First-principles data

compound & symmetry & system & method & remark & result & experiment \\
\hline
diffusion of the Si self-interstitial along the coincidence interface of Si-terminated NiSi2(111) with Ta-terminated WC-type TaN(0001) & - & 7:12 supercell match, relative rotation 10.9°, with the strain (-1% and -1%) applied to TaN & RPBE & the same calculation in r2SCAN missed its lab check; an idealized interface; the defect's lowest form includes an antisite, and might come apart & energy change on moving the defect from bulk NiSi$_{2}$ to the boundary (negative if energetically favourable) -3.00 eV & - \\
the reaction Rh(Me-amd)(CO)2* → Rh(CH3NC(CH3)NCH2)(CO)2* + H* on Rh(111) precovered with 5.1 C2H5 per nm² & - & 1.57 nm² cell, Me-amd: N,N'-dimethylacetamidinate & harmonic transition-state theory on rev-vdW-DF2 & this method missed its lab check on clean surfaces' barriers; a ligand is bound by another atom than usual; may be too fast, as any rise to the separated fragments isn't counted & log10(k$_{1}$/s⁻¹), forward step, T = 200 °C 2.8; log10(k$_{1}$/s⁻¹), forward step, T = 300 °C 4.5; log10(k$_{1}$/s⁻¹), forward step, T = 400 °C 5.8 & - \\
baddeleyite-type hafnia & - & complex formed by Ta replacing Hf and N in an interstitial position (Ta$_\text{Hf}$–N$_\text{i}$), charge -3, spin 1/2, about C1 symmetry, nucleus: Hf with 7 O at 2.03 to 2.60 Å and 1 N at 2.23 Å, 3.42 Å from the atom with the most spin & HSE & hardly checked against measurements for such a metal; the isotropic part lacks core polarization & ¹⁷⁷Hf principal hyperfine coupling constant (smallest in magnitude) 91.9 MHz; ¹⁷⁷Hf HFC principal value A$_{ii}$ (second largest in magnitude) 93.9 MHz; largest-magnitude principal value of the ¹⁷⁷Hf hyperfine tensor 95.3 MHz & - \\
gaseous Zn(OEt)2 & - & name: diethoxozinc & G0W0@ωB97X-D3(BJ)//ωB97X-D3(BJ) & - & electron binding energy of occupied level 1, numbered downward from the highest with degenerate levels taken together 9.9 eV & - \\
zinc blende aluminum antimonide & - & Se replacing Sb (SeSb) & DD-RSH-CAM & spin-orbit coupling matters here, and is left out; this method missed its lab check & charge-state transition level (+/0) referenced to the VBM 1.55 eV; charge-state transition level (+/0) under the CBM 0.24 eV & AlSb (F-43m): defect level below the conduction band 0.147 eV (for Se, donor), defect level below the conduction band 0.16 eV (for Se, donor) \\
wurtzite zinc oxide & - & complex formed by Ag replacing Zn and H in an interstitial position (Ag$_\text{Zn}$–H$_\text{i}$), charge +1, spin 1/2, about Cs symmetry, nucleus: Ag with 3 O at 2.02 to 2.17 Å and 1 H at 2.05 Å, part of the defect and with the most spin & DD-PBE0 on HSE06 geometries & sensitive to the k-mesh & ∫(ρ↑ − ρ↓) dV over the atom's Voronoi cell 0.390 electrons & - \\
an O vacancy with 2 Al in place of 2 Hf beside it near the interface of amorphous HfO2 on amorphous In2O3 & - & 1.0 Å into the amorphous HfO2 from interface 1 & HSE & one site in one model; a metastable level; involves a charge at which the stack's own anions bond to each other; this method missed its lab check & (+2/+1) charge transition level above the VBM of amorphous In$_{2}$O$_{3}$ 1.49 eV & - \\
AlN(10-10), with one NH2 on each top Al and one H on each top N & - & band of the bend of NH bonded to three Al (the highest in wavenumber of 4 such; one mode per cell) at the reacting site after the step N-H* + HfCl4 → N-HfCl3* + HCl, 0.9 nm² cell & GGA-PBEsol & the product may have lower forms & ν̃_harm 1085 cm^-1 & - \\
bare InP(110) & - & band of the umbrella of CH3 bonded to Si (3 modes per cell) at the reacting site after the step SiMe3(NMe2) → SiMe3* + NMe2*, 1.5 nm² cell & GGA-PBEsol & not checked against measurements; the product may have lower forms; rough, from few k-points & in-plane IR intensity per cell (x + y) 190 km/mol & - \\
one adsorbed Zr atom on an Ta(110) substrate & - & - & GGA-PBEsol & the same calculation in r2SCAN+rVV10 missed its lab check on barriers & hopping diffusion barrier E$_{hop}$ along the lowest-barrier direction 0.273 eV & - \\
gaseous HCOCl & - & name: formyl chloride & binary-encounter-Bethe (BEB) theory on G0W0 levels//ωB97X-D3(BJ) & not checked against measurements & electron-impact total ionization cross section (TICS) at 12 eV 0.0119 Å²; electron-impact total ionization cross section (TICS) at 15 eV 0.613 Å²; electron-impact total ionization cross section (TICS) at 20 eV 1.94 Å²; electron-impact total ionization cross section (TICS) at 30 eV 4.14 Å²; electron-impact total ionization cross section (TICS) at 50 eV 6.14 Å²; electron-impact total ionization cross section (TICS) at 70 eV 6.68 Å² & - \\
β-Si$_{3}$N$_{4}$(0001) (NH$_{2}$: 6.0 nm⁻², NH: 6.0 nm⁻²) & - & etch step (*N)2(*NH)Si(SH) + HF(g) + H2O(g) → (*N)2(*NH)SiF + H2O(g) + H2S(g) (HF replacing SH, with H2O as the proton's relay), supercell cross-section 1.50 nm² & rev-vdW-DF2//r2SCAN+rVV10 & not checked against measurements & co-adsorption energy of the two reactant molecules (negative if bound) -1.33 eV & - \\
amorphous In-Zn oxide (In:Zn = 2:1) & - & mean spectrum of 8 random O atoms, defect-free, quenched sample 1, 1 eV broadening, energy scale calibrated to ZnO's measured peak & r2SCAN with a full core hole & not checked against measurements; a learned potential made the glass & O K-edge XAS cross section at the maximum of the sole peak 0.83 Mb & - \\
zinc blende SiGe & F-43m, No. 216 & complex formed by a Si monovacancy and O in an interstitial position (V$_\text{Si}$–O$_\text{i}$), ordered alloy, total magnetic moment 0 μB for q = 0 and 1 μB for q = -1 & r2SCAN + one-dimensional multiphonon theory with HSE06 coupling & the same atoms are lower as another defect; from an extrapolated curve; other routes probably dominate; such values missed their lab check badly, and real capture can be far faster & σ$_{n}$ (direct multiphonon, 300 K, q = 0) 7.9e-19 cm² & - \\
reaction I2* → 2 I* on Si-terminated MnP-type RhSi(011) (axes b < a < c) precovered with 8.8 Cl per nm² & - & cell cross-section 1.58 nm^2 & harmonic transition-state theory on RPBE//rev-vdW-DF2 & the saddle has no imaginary mode on a rigid slab & common logarithm of the rate constant of the back reaction in s⁻¹ per site, at 300 °C and unit coverages -0.2 & - \\
F/Mo(100) at a coverage of 7.6 atoms/nm² & - & recoil ejection of F from the surface, F recoil perpendicular to and away from the surface, site 0.01 Å below the outermost atom, 2 F–Mo surface bonds, cell area 0.79 nm², 0 K & PBEsol on r2SCAN geometries & the same calculation in r2SCAN missed its lab check on differences between elements' cohesive energies & energy cost of removing a neutral fluorine atom with all atomic positions fixed 5.88 eV & - \\
gaseous WF5(NEt2) & - & name: (diethylamido)pentafluorotungsten & G0W0@ωB97X-D3(BJ)//ωB97X-D3(BJ) & not checked against measurements & electron binding energy of occupied level 7, numbered downward from the highest with degenerate levels taken together 14.3 eV; electron binding energy of occupied level 8, numbered downward from the highest with degenerate levels taken together 14.9 eV; electron binding energy of occupied level 9, numbered downward from the highest with degenerate levels taken together 14.9 eV; electron binding energy of occupied level 10, numbered downward from the highest with degenerate levels taken together 15.0 eV; electron binding energy of occupied level 11, numbered downward from the highest with degenerate levels taken together 15.3 eV; electron binding energy of occupied level 12, numbered downward from the highest with degenerate levels taken together 15.5 eV & - \\
LiF(100) & - & reaction Li* + F* + PEt3(g) → Li vacancy + LiF(PEt3)(g) at a top Li atom (originally bonded to 5 F), 1.18 nm² cell & ωB97M-V//r2SCAN+rVV10 & not checked against measurements & overall energy of reaction per atom etched 3.32 eV & - \\
non-crystalline Ga-Zn oxide of metal composition Ga:Zn = 5:1 & - & O atom (bonded to 3 Ga; 2.92 Å from the defect) at interstitial H (charge -1; as H on metal; nearest metals Ga at 1.7 Å, Zn at 1.7 Å, Ga at 3.0 Å, Ga at 3.1 Å and Ga at 3.2 Å) & LAK on r2SCAN geometries & such values missed their lab check; a learned potential made the glass; usually not the lowest form at this charge; includes a lasting rearrangement of the glass & C_Q(¹⁷O) 5.24 MHz & - \\
hexagonal Ru (ruthenium) & P6$_{3}$/mmc, No. 194 & decohesion at a (0001) layer of cobalt atoms substituting for ruthenium, 7.9 Co atoms/nm² (1 per 2 primitive surface cells), charge-neutral supercell, cleaved between atomic layers 2.13 Å apart & r²SCAN & not checked against measurements & ideal work of separation to form two relaxed surfaces 5.27 J m⁻² & - \\
α-quartz germania & P3$_{1}$21, No. 152 & complex formed by an O monovacancy and H in an interstitial position (V$_\text{O}$–H$_\text{i}$), charge -1, atom: Ge with 3 O at 1.78 to 1.80 Å and 1 Ge at 2.51 Å, 1.5 Å from the defect & r²SCAN & the vacancy's electrons may be shared out unevenly & ground-state Bader charge of Ge 1.79 e; change in Ge Bader charge relative to the perfect crystal -0.73 e & - \\
Si$_{3}$N$_{4}$ on polar-face GaN & - & N atom (bonded to 2 Si at 1.73 to 1.77 Å and 1 Ga at 1.92 Å; 2.5 Å from the defect's centre; 1.2 Å into the amorphous Si3N4 from the interface at the Ga face (0001) of GaN) at an N vacancy (charge -1; 3.4 Å into the amorphous Si3N4 from the interface at the Ga face (0001) of GaN) in a stack & r2SCAN ΔSCF on HSE06 geometries & atoms' shifts narrowly missed their lab check; one small model of the interface; includes this model's interface dipole & N 1s binding energy minus its average over interior sites of the GaN without the defect -0.85 eV & - \\
α-cristobalite SiO$_{2}$(101) surface with 4.9 single silanol groups per nm² & - & band of the O-H stretch of OH bonded to Hf (the 3rd highest in wavenumber of 3 such; one mode per cell) at the reacting site before the step Hf-O-H* + SiMe3(NMe2) → Hf-O-SiMe3* + HNMe2 (earlier: HfCl4 binds at O-H and loses Cl as HCl, then H2O replaces the grafted group's Cl with OH, releasing HCl (three times)), supercell cross-section 1.6 nm² & rev-vdW-DF2 & - & avg. bond length (stretching bonds) 0.973 Å & - \\
interstitial Li near the interface of HfO2/SiO2 on Si(001) (model 2) & - & 2.3 Å into the amorphous SiO2 from interface 3, the second interface of SiO2 with HfO2, bonded to 2 O at charge +1, Fermi level at the VBM of Si, against bcc Li & HISS & one site in one model; a hybrid's energy for a metal is a doubtful reference; not checked against measurements & formation energy of the defect with charge q = +1 -2.45 eV & - \\